- rhombohedral LaAlO3 in R-3c, N on O's site next to Sr on La's site: hybrid DFT (HSE06) (remark: the host may rearrange around N_O–Sr_La(+1); the host may rearrange around N_O(+2)) pair binding energy (positive = bound) for N_O⁺² + Sr_La⁻¹ → (N_O-Sr_La)⁺¹ 0.45 eV
- zinc blende ZnS, Pt_i diffusion, q=0: CCSD(T) embedded in RPA+ (remark: this method missed its lab check) activation energy for 3D migration 1.03 eV
- (111) full-Heusler SnNi2Sc surface, Sc-terminated, with Ni beneath and, on the other side, Ni-terminated, with Sn beneath: DFT (r2SCAN) mean surface energy γ 1.60 J m⁻², mean tensile surface stress τ (in-plane average) 2.2 N/m
- (110) Cu2Sr5O8 surface in I4/mmm, no. 139, terminated by a half layer of Sr, with 4 O beneath, from the bulk band edges: hybrid DFT (HSE06) (remark: The ionisation energy lies outside the usual range, so it may be wrong) valence band maximum below the vacuum level 1.90 eV
- URh2Ge2 in I4/mmm, (001) surface, ending in U over Ge: DFT (r2SCAN) E_vac − E_F 2.44 eV
- Li2CaGeO4 in I-42m, F on O's site, in the growth that favours it most: r2SCAN with HSE06 band edges ΔH_f (E_F = E_VBM + E_g/2) 0.99 eV
- (10-11) Fe2Gd5B6 surface in R-3m, no. 166, terminated by a half layer of B, with Gd, Gd, 2 B and Fe beneath: DFT (r2SCAN) surface energy γ 1.60 J m⁻²
- Ga2Mg2SeS4 in P-3m1, no. 164, missing Ga atom, under the most favorable growth conditions for the defect: r2SCAN+rVV10 with HSE06 band edges (remark: further charges may be stable) formation energy (charge +1, Fermi level at VBM) 2.30 eV, formation energy (charge -1, Fermi level at VBM) 2.29 eV, formation energy (charge -2, Fermi level at VBM) 2.69 eV, formation energy (charge -3, Fermi level at VBM) 3.61 eV
- (001) Ni4Ti2HfSb4 surface in I-42m, no. 121, terminated by 2 Ni, with Sb beneath: DFT (r2SCAN) E_vac − E_F 3.98 eV
- (010) Gd2CuS2O14Te2 surface in P-1, no. 2, O-terminated, with O and GdSO2Te beneath: DFT (r2SCAN) isotropic surface stress f (tensile positive) 0.0 N/m
- alpha-PbO2-type MgF2, Tm incorporated on the Mg sublattice: r2SCAN with HSE06 band edges (remark: further charges may be stable) unpaired electron count excluding 4f shells at charge +1 0.00, unpaired electron count excluding 4f shells at charge 0 1
- C14H14BrNO5 in P21, no. 4, F incorporated on the O sublattice, Wyckoff site 2a, x = 0.46, y = 0.91, z = 0.18: hybrid DFT (HSE06) trap level E_t − E_v (+1/0) 0.35 eV, trap depth E_c − E_t (+1/0) 2.57 eV, trap level E_t − E_v (0/-1) 2.73 eV, trap depth E_c − E_t (0/-1) 0.20 eV
- orthorhombic PtSi in Pnma, no. 62, isolated Zr solute atom: DFT (r2SCAN) (remark: it replaces Pt) solution energy referenced to the solute chemical potential at saturation 1.83 eV, relaxation volume ΔV_rel 7.0 Å³ per solute atom
- Zn4V2O9 in P21, Al on Zn's site, site 2a at 0.28 0.7 0.39: r2SCAN with HSE06 band edges (remark: further charges may be stable) number of unpaired electrons per defect of charge +1 0.00, number of unpaired electrons per defect of charge 0 1
- B0.929Sb0.071N in P21/m, no. 11, configurationally random alloy: r2SCAN+rVV10 (remark: The cell didn't keep the structure that is given, since its atoms moved up to 1.6 Å from their sites, the atoms of one kind of site moved 0.34 Å together and it was strained by 21%, so its values are those of a distorted form) formation enthalpy -1.22 eV per atom
- HfO2 in Pca21, no. 29, complex of Zr incorporated on the Hf sublattice and Mg incorporated on the Hf sublattice: DFT (r2SCAN) (remark: the host may rearrange around Mg_Hf(0)) pair binding energy (positive = bound) for Mg_Hf⁰ + Zr_Hf⁰ → (Mg_Hf-Zr_Hf)⁰ 0.49 eV